Simulation summary

According to r²SCAN, MnP-type WP [Pnma] has a ρ of 12.27 g/cm3, an E$_{hull}$ (compound itself excluded from the hull) of 34 meV/atom, a cohesive energy (E$_{coh}$) of 6.07 eV atom⁻¹ and a density of states at the Fermi energy of 0.37 per eV per atom. Measurements on it find a density of 12.3 g/cm³ (MnP-type).
According to r²SCAN, Cd$_4$Hf$_6$N$_3$Tl$_2$ [P$\bar{3}$m1, trigonal] has a ρ of 11.94 g/cm3, an E$_{hull}$ (compound itself excluded from the hull) of 21 meV/atom, a cohesive energy (E$_{coh}$) of 4.88 eV atom⁻¹ and a density of states at the Fermi energy of 0.33 per eV per atom.
According to r²SCAN, Mn$_2$N$_3$Ti [P4/mmm, tetragonal] has a ρ of 5.90 g/cm3, an E$_{hull}$ (compound itself excluded from the hull) of 11 meV/atom, a cohesive energy (E$_{coh}$) of 5.28 eV atom⁻¹ and a density of states at the Fermi energy of 0.32 per eV per atom.
At the r2SCAN+rVV10 level, CsC$_8$ (cesium graphite) [P6/mmm, hexagonal] shows a ρ of 3.00 g/cm3, an E$_{hull}$ (compound itself excluded from the hull) of 5 meV/atom, a cohesive energy (E$_{coh}$) of 7.02 eV atom⁻¹ and a density of states at the Fermi energy of 0.21 per eV per atom.